1. Zn2PBr (space group P3m1, #156), two-dimensional structure, 1-layer: HSE06 (remark: doubtful) ionization energy 4.6 eV
2. magnesium alanate (MgAl2H8) (space group P-3m1, #164), two-dimensional structure, 1-layer: SCAN ionization energy 8.2 eV
3. Na2TaNbO6 (space group R-3), (11-20) surface, 5.5 Å film: PBEsol ionization energy 6.0 eV
4. InAl2As3 (space group I-4m2, #119), (100) face, 8.2 Å thick layer: PBE+D3(BJ) ionization energy 5.1 eV